First-principles data

1. MnUSnO$_{6}$ in P312: r²SCAN+U volume 12.5 Å³/atom
2. Cd$_{2}$AlSbO$_{6}$ in P2$_{1}$/c: DFT-HSE06 calculated band gap 3.38 eV